Computed values

PBEsol predicts that the (11-20) surface of YAlInN3 [P3m1] (6.5 Å film) has a γ_surf of 1.66 J/m^2.